Calculated properties

LiBa2AgP2 (P-6m2, hexagonal) was studied in DFT (PBEsol), where its lowest optical phonon at the zone centre (negative if imaginary) equals 67.32 cm⁻¹. MnAu4 (I4/m, tetragonal) (on the lattice of TiAu4) was studied in DFT (PBEsol), where its lowest optical phonon at the zone centre (negative if imaginary) equals 66.54 cm⁻¹. Within DFT (PBEsol), CsRbCaFI3 (Imm2, orthorhombic) is found to have a lowest optical phonon at the zone centre (negative if imaginary) of 23.79 cm⁻¹, a mean electronic relative permittivity of 3.202 and a long-wavelength refractive index (mean over directions) of 1.789. CuGaCl4 (I-4) was studied in vdW-DF (remark: doubtful: it relaxed to a cell whose proportions differ from the given one's by over 8%), where its lowest optical phonon at the zone centre (negative if imaginary) equals 49.53 cm⁻¹. Within PET-OMat-S (machine-learned potential), LiTlCd2F4Cl2 (I4mm, tetragonal) (at 1 GPa) is found to have a lowest optical phonon at the zone centre (negative if imaginary) of -27.36 cm⁻¹. Ga2GeSe (I-42d, tetragonal) was studied in DFT (PBEsol), where its lowest optical phonon at the zone centre (negative if imaginary) equals 62.34 cm⁻¹, its mean lattice thermal conductivity at 300 K equals 9.190 W/(m K), its lattice thermal conductivity across the c axis at 300 K equals 9.355 W/(m K), its lattice thermal conductivity along the c axis at 300 K equals 8.861 W/(m K) and its mean lattice thermal conductivity at 300 K with a single isotope of each element equals 9.416 W/(m K). ZnO (P3m1, trigonal) (+1.2% biaxial strain in the (0001) plane) was studied in Tersoff (force field), where its lowest optical phonon at the zone centre (negative if imaginary) equals 87.00 cm⁻¹. SrAl2SnSi (I4mm) was studied in PET-OMAD-S (machine-learned potential) (remark: doubtful: it relaxed to a cell whose proportions differ from the given one's by over 8%), where its lowest optical phonon at the zone centre (negative if imaginary) equals 84.58 cm⁻¹. Within DFT (PBEsol), PbSc2RuO6 (R3, rhombohedral) (-1% biaxial strain in the (0001) plane) is found to have a lowest optical phonon at the zone centre (negative if imaginary) of 74.63 cm⁻¹. Within HSE06 hybrid DFT, Ir3In2Al (P4/mmm, tetragonal) (+2.4% biaxial strain in the (001) plane) is found to have a lowest optical phonon at the zone centre (negative if imaginary) of 66.12 cm⁻¹. Ti2Nb2VN5 (P3m1, trigonal) was studied in PET-OMAD-S (machine-learned potential), where its lowest optical phonon at the zone centre (negative if imaginary) equals 101.3 cm⁻¹. Lu2Al2GaN5 (R-3m) (-3.6% uniaxial strain along [1-100]) was studied in r2SCAN meta-GGA, where its lowest optical phonon at the zone centre (negative if imaginary) equals 61.11 cm⁻¹, its mean electronic relative permittivity equals 7.088 and its long-wavelength refractive index (mean over directions) equals 2.662. CaLaRhPt (Amm2, orthorhombic) (on the lattice of CaLaRhNi) was studied in MACE-MPA-0 (machine-learned potential), where its lowest optical phonon at the zone centre (negative if imaginary) equals 59.92 cm⁻¹. Within DFT (PBEsol), Mg3Pt2Cu (P4/mmm) is found to have a lowest optical phonon at the zone centre (negative if imaginary) of 73.51 cm⁻¹. InB3Sb2As2 (Amm2, orthorhombic) (-3% biaxial strain in the (001) plane) was studied in r2SCAN meta-GGA, where its lowest optical phonon at the zone centre (negative if imaginary) equals 30.16 cm⁻¹. Within rVV10, SnZrSSe3 (P3m1, trigonal) is found to have a lowest optical phonon at the zone centre (negative if imaginary) of 24.77 cm⁻¹. Al3BP3As (Pmm2) was studied in r2SCAN+D3(BJ)-ATM, where its lowest optical phonon at the zone centre (negative if imaginary) equals 99.60 cm⁻¹. Zn3CoN (P4/mmm, tetragonal) (-2% uniaxial strain along [001]) was studied in r2SCAN meta-GGA, where its lowest optical phonon at the zone centre (negative if imaginary) equals -132.9 cm⁻¹. Within r2SCAN meta-GGA, ZnSe (P3m1, trigonal) (on the lattice of ZnS) is found to have a lowest optical phonon at the zone centre (negative if imaginary) of 19.28 cm⁻¹. Within HSE06 hybrid DFT, Rb2SeI4 (I4/mmm, tetragonal) is found to have a lowest optical phonon at the zone centre (negative if imaginary) of 23.75 cm⁻¹. Ta3Nb5Au2 (Amm2) was studied in PET-MAD-S 1.6 (machine-learned potential), where its lowest optical phonon at the zone centre (negative if imaginary) equals 25.39 cm⁻¹. Zn4OTe3 (P-43m) (+1.5% biaxial strain in the (001) plane) was studied in r2SCAN meta-GGA, where its lowest optical phonon at the zone centre (negative if imaginary) equals 62.50 cm⁻¹. Within DFT (PBEsol), Fe5Ir (Cmmm, orthorhombic) is found to have a lowest optical phonon at the zone centre (negative if imaginary) of 144.3 cm⁻¹. MgLa2GeO6 (R-3, rhombohedral) (+3% uniaxial strain along [11-20], other dimensions held) was studied in r2SCAN meta-GGA, where its lowest optical phonon at the zone centre (negative if imaginary) equals 54.19 cm⁻¹, its mean electronic relative permittivity equals 4.377 and its long-wavelength refractive index (mean over directions) equals 2.092.